Calculated properties

Within HSE06, the C_O–W_Hf pair in HZO (HfZrO4) in #7 (polar orthorhombic phase, Hf and Zr in alternate (001) planes, charge -1, spin 1/2, on the O site with 1 Hf and 2 Zr at a mean 2.11 Å, about C1 symmetry, nucleus: Hf with 7 O at 2.03 to 2.28 Å, 3.75 Å from the atom with the most spin) (remark: hardly checked against measurements for such a metal; the isotropic part lacks core polarization) is found to have a ¹⁷⁷Hf principal hyperfine coupling constant (smallest in magnitude) of 2.17 MHz, a ¹⁷⁷Hf A-tensor eigenvalue of intermediate magnitude of 2.21 MHz and a ¹⁷⁷Hf principal hyperfine coupling constant (largest in magnitude) of 3.25 MHz.
The Sc_Hf–Cu_i pair in monoclinic hafnia (charge +1, spin 1/2, about C1 symmetry, nucleus: Hf with 7 O at 2.05 to 2.22 Å and 1 Cu at 2.59 Å, 2.59 Å from the atom with the most spin) was studied in HSE06 (remark: hardly checked against measurements for such a metal; the isotropic part lacks core polarization), where its ¹⁷⁷Hf principal hyperfine coupling constant (smallest in magnitude) equals -4.63 MHz, its ¹⁷⁷Hf A-tensor eigenvalue of intermediate magnitude equals -4.98 MHz and its ¹⁷⁷Hf principal hyperfine coupling constant (largest in magnitude) equals -5.65 MHz.
Within HSE06, the B_Si–Si_Hf pair in hafnon (hafnium silicate) (charge 0, spin 1/2, about C1 symmetry, nucleus: Hf with 8 O at 2.00 to 2.49 Å, 2.49 Å from the atom with the most spin) (remark: a lower, rearranged state exists; the isotropic part lacks core polarization) is found to have a ¹⁷⁷Hf principal hyperfine coupling constant (smallest in magnitude) of -11.6 MHz, a ¹⁷⁷Hf A-tensor eigenvalue of intermediate magnitude of -12.2 MHz and a ¹⁷⁷Hf principal hyperfine coupling constant (largest in magnitude) of -13.6 MHz.
Within HSE06, the Hf_Si–S_O pair in low quartz (silica) (charge -1, spin 1/2, about C1 symmetry, nucleus: Hf with 3 O at 1.94 to 1.97 Å and 1 S at 2.42 Å, part of the defect and with the most spin) (remark: hardly checked against measurements for such a metal; this charge is never the stable one; the orbital term is left out, and may be large; the isotropic part lacks core polarization) is found to have a ¹⁷⁷Hf principal hyperfine coupling constant (smallest in magnitude) of 256 MHz, a ¹⁷⁷Hf A-tensor eigenvalue of intermediate magnitude of 267 MHz and a ¹⁷⁷Hf principal hyperfine coupling constant (largest in magnitude) of 309 MHz.